Computed values

Calculations on the reaction O-H* + Hf(NEtMe)4 → O-Hf(NEtMe)3* + HNEtMe (Hf(NEtMe)4 = tetrakis(ethylmethylamido)hafnium) on methylated amorphous SiO2 (a model of SiOCH), with 2.8 Si-CH3 and 1.4 OH per nm² (1.45 nm² cell) with ωB97M-V//r2SCAN+rVV10 (remark: not checked against measurements; one patch of a glass that a learned potential made; the slab may have a lower form) yield a final-state energy with products adsorbed, relative to reactants at infinite separation of -2.63 eV, an E(separated products) − E(separated reactants) of -1.50 eV, a reaction energy from the separated reactants to the separated products, with the surface annealed of -1.64 eV and a product desorption energy of 1.13 eV.
With r2SCAN+rVV10//rev-vdW-DF2, we obtain for the reaction IrH(PF3)2* → IrH(PF3)* + PF3* on Ir(111) (remark: this method puts whole depositions too far uphill) an energy change of the surface reaction, each species adsorbed on its own of -0.16 eV.
Calculations on the surface reaction SiCl3N(CH3)2_ads → N(CH3)2_ads + SiCl3_ads on C54 TiSi2(111), Si termination with RPBE//rev-vdW-DF2 (remark: not checked against measurements) yield an energy change of the surface reaction, each species adsorbed on its own of -0.13 eV.
With optB88-vdW//rev-vdW-DF2, we obtain for H atom transfer from adsorbed CH3CH2CH2C to the Al-terminated Al3Ti(110) surface, leaving CH3CH2CHC* (remark: not checked against measurements) an energy change of the surface reaction, each species adsorbed on its own of 0.28 eV.